We ran r²SCAN on La2PoI4 (No. 12) and found that its formation energy is -1.70 eV/atom. When TlAl(SO4)2 (P-3m1) is calculated with r²SCAN, the formation energy is -1.82 eV/atom.